{"formula": "CdZrCSe", "sg": "P3m1, no. 156", "case": "+1% uniaxial strain along [0001]", "xc": "hybrid DFT (HSE06)", "calculated smallest direct gap [eV]": 1.714}
{"formula": "ordered InP0.5Sb0.5", "sg": "R3m, no. 160", "case": "at 1 GPa", "xc": "DFT-PBEsol", "V/N [A^3/atom]": 29.1}